According to DFT-r2SCAN, mercury(II) metavanadate (Pbca, orthorhombic) has a density of states effective mass for electrons of 7.0 mₑ, a N_C (300 K) of 4.6e+20 cm^-3, a spacing of the two lowest CBs of 0.00 eV, an effective mass of holes of 1.7 mₑ, a valence-band density-of-states effective mass of 1.7 mₑ and a N_v at 300 K of 5.7e+19 cm^-3. According to r2SCAN + spin-orbit coupling, potassium triniobate (Cmcm, orthorhombic) has a VB spin splitting of 0.00 meV, a valence-band linear Rashba/Dresselhaus spin-splitting coefficient of 0.00 eV Å, a spin splitting of the conduction band of 0.00 meV and a spin-splitting coefficient α_CB of 0.00 eV Å. According to DFT-r2SCAN, the 197Au Mössbauer parameters of AuCu4Gd (F-43m, cubic) has a gold quadrupole splitting Δ of 0.00 mm/s. At the DFT-r2SCAN level, Au2ZnZr3 (P4/mmm, tetragonal) shows an unscreened plasma frequency of 3.20 eV, a √⟨v_F²⟩ of 3.44 ×10⁵ m/s, a product of electrical resistivity ρ and carrier mean free path λ of 18.0 ×10⁻¹⁶ Ω m², a plasma frequency along the direction where it is lowest of 1.39 eV, a maximum plasma energy ħω_p of 3.80 eV and a ρ_0λ along the best axis of 12.9 ×10⁻¹⁶ Ω m². According to DFT-r2SCAN, CaLa2Y (R3m, rhombohedral) has a ΔE_f of 0.0 eV per atom. According to r2SCAN+rVV10, CaSe8Sr3Y3 (R-3m, rhombohedral) has a density of electronic states at ε_F of 0.21 per eV per atom. According to r2SCAN+U, CrCu6O8 (Pm-3, cubic) has an energy above hull (E_hull) of 141 meV atom⁻¹ and a ρ_calc of 5.95 g/cc. According to DFT-r2SCAN, SrScGa4 (P6/mmm) has an average volume per atom of 22 Å3/atom.